First-principles data

Crystal & Case & Functional & Remark & Anharmonic wavenumber estimated from a Morse potential [cm-1] \\
\hline
hydroxylated (101) face of α-cristobalite SiO$_{2}$ with 4.9 OH nm⁻² present as single silanols & band of the O-H stretch of weakly hydrogen-bonded OH bonded to Si (the lower in wavenumber of 2 such; 4 modes per cell) at the reacting site after the step O-SiMe3* + BCl3 → O-BCl2* + SiMe3Cl (earlier: SiMe3(NMe2) binds at O-H and loses NMe2 as HNMe2), 1.6 nm² surface cell & r2SCAN+rVV10 & such values missed their lab check in r2SCAN+rVV10; the product may have lower forms; rough for a hydrogen-bonded group & 3550 \\